First-principles data

Task: estimate the rev-vdW-DF2 result for the reaction Ru(C2H5)Cp(CO)2* + O* → Ru(CH3CH)Cp(CO)2* + OH* on Ru(0001) precovered with 5.0 O per nm² (1.59 nm² surface supercell) (remark: this method missed its lab check on clean surfaces' barriers; the clean surface's cell may differ in width).
Answer: energy of the transition state less that on the clean surface, both relative to the gas 0.95 eV